First-principles data

- wurtzite GaN (P63mc), Ca on Ga's site next to Mn on Ga's site, charge -1, spin 2, about Cs symmetry, nucleus: Ga with 4 N at 1.94 to 1.95 Å, 3.12 Å from the atom with the most spin, mean of 2 alike: HSE06 atomic spin population (Voronoi partitioning) 0.003 electrons, site-projected net spin of s character (PAW sphere) 0.002 electrons, PAW-sphere p spin population of the atom 0.001 electrons
- bulk solid phase of YF3 (Pnma), etch reaction YF3(s) + 2 CH3OH(g) → YF(OCH3)2(g) + 2 HF(g): ωB97M-V//r2SCAN+rVV10 (remark: only r2SCAN+rVV10 has a lab check's verdict) ΔE_overall per atom removed 5.94 eV
- CH2C(CH)N(ads) → CH2CCH(ads) + N(ads) on Al/Cu-terminated θ-CuAl2(101): harmonic transition-state theory on rev-vdW-DF2 (remark: this method missed its lab check on barriers; the surface itself rearranges) log10(kf/s⁻¹) at 200 °C 3.7, log10(kf/s⁻¹) at 300 °C 5.5, log10(kf/s⁻¹) at 400 °C 6.8, log10(k_rev/s⁻¹) at 300 °C, per site at unit coverages 4.5
- V-doped β-Ga2O3 (C2/m, 4.17% of Ga sites substituted, 1.6×10²¹ cm⁻³), neutral dopant in a periodic supercell, site coordinated by 6 O, undoped r2SCAN lattice parameters, Cs site symmetry, without SOC: LAK on r2SCAN geometries (remark: not checked against measurements) change in VBM energy due to doping, with the host atom cores as reference -0.012 eV, retained spectral weight at the valence band maximum (VBM) 99 %, percentage contribution of vanadium to the valence band maximum (VBM) 0.1 %, VB edge exchange splitting (minority spin minus majority spin) 0.003 eV, dopant-induced CB edge shift (host-core reference) 0.115 eV, band-unfolding weight of the CBM state 96 %
- alpha-Al2O3 (R-3c), F on O's site next to a vacancy of O, net spin 0 μB at charge +1 and 1 μB at charge 0, in a metastable form at charge +1: HISS (remark: such values missed their lab check) vertical optical emission energy, conduction band to defect, charge +1 before capture 0.13 eV, vertical excitation energy from the defect level to the CBM, initial charge state 0 3.83 eV, vertical emission energy for recombination of a valence band hole with the defect in charge state 0 5.62 eV, vertical photoionization energy for hole emission from charge state +1 9.31 eV
- freestanding (101)-oriented tetragonal Hf0.5Zr0.5O2 (P42/nmc) thin film with a thickness of 6 cation layers, indexed on a 3.6 × 3.6 × 5.2 Å cell, Hf and Zr in alternate planes, 1×2 cell, bare, doped with 2 La for Hf and 1 O vacancy per 90 Å² cell, dopants in the middle layers: one-shot HSE06 on r2SCAN+rVV10 orbitals and geometries (remark: not checked against measurements; the doped film is only metastable; the k-mesh can miss a band edge) ionisation potential at the surface with the higher vacuum level before doping 7.83 eV, ionisation energy at the face with the lower vacuum level before doping 7.79 eV, EA, face with the higher undoped vacuum level 2.48 eV, EA of the face with the lower vacuum level before doping 2.44 eV, theoretical bandgap (counting any surface states) 5.35 eV
- NO adsorbed on the Mo(110) surface precovered with 3.6 × 10^14 PF3/cm², in-plane cell area 1.12 nm²: RPBE//rev-vdW-DF2 (remark: the same calculation in rev-vdW-DF2 missed its lab check on clean surfaces) adsorption energy, with more negative values meaning stronger binding -3.09 eV, change in adsorbate binding energy from the clean surface (positive = weakened, negative = strengthened) -0.12 eV
- shorted Pt(110)/t-Hf0.5Zr0.5O2(100) (P42/nmc)/Pt(110) capacitor, 8 cation planes thick, ordered alloy, clamped to the polar phase's lattice, pseudocubic indices, fourfold axis in the plane along the polar phase's long axis, fcc Pt strained to fit the film, abrupt single-domain model: r2SCAN+rVV10 (remark: not checked against measurements; the electrode is strained by up to 5.7%; an electrode reconstructed; an electrode reconstructed in the reference capacitor) E(capacitor) − E(same capacitor, polar film) 32 meV per formula unit, part of the energy relative to the polar capacitor that comes from the two interfaces and the field -0.31 J/m^2